Crystal	Space group	Case	Theory	Remark	Result
CdGeBr$_6$	No. 148	lattice parameters set to CdSiBr$_6$ values	HSE06	-	theoretical smallest direct gap 1.625 eV
Mg4IrCu	I422	at 5 GPa	PBEsol	-	volume 16.8 Å³ per atom
Ag$_2$CdSnTe$_3$Se	No. 8	-	PET-MAD-S 1.6 (machine-learned potential)	-	lowest optical phonon at the zone centre (negative if imaginary) 30.84 cm⁻¹
Ba3TaNbO8	R3m	-	LDA	doubtful: it includes the strain energy of another functional's geometry	energy of mixing from Ba3Nb2O8 and Ba3Ta2O8 in the R-3m structure 0.058 meV/atom
Sc2GaC	P63/mmc	-	HSEsol	-	density of states within about 0.2 eV of the Fermi level 0.350 states/eV per atom
D022 VPd$_3$	-	(001) plane strained biaxially by -1%	PBEsol	-	magnetic moment 0.08 μB per atom
Al-Rh compound Al$_2$Rh	No. 47	-	PBEsol	-	volume 14.0 Å³ per atom
Zn$_2$GeSiSb$_4$	No. 82	-	PET-OMAD-S+D3(BJ) (machine-learned potential)	-	formation energy 0.10 eV per atom